DFT results

ordered In₀.₇₅Ga₀.₂₅Se (No. 8), atomically thin sheet, 1L | DFT-LDA (remark: doubtful) | hole effective mass (harmonic mean over directions): 5.648 m_e
GaFeMn₂ (No. 225), neutral Mn monovacancy, 32-atom host supercell | DFT (r2SCAN) | average DOS within approximately ±0.4 eV of the Fermi level: 0.666 states/eV per atom | spin polarization near the Fermi level: -15.95 % | net magnetic moment of the simulation cell (spin only): 65.77 Bohr magnetons | maximum spin magnetic moment on a single atom: 3.534 Bohr magnetons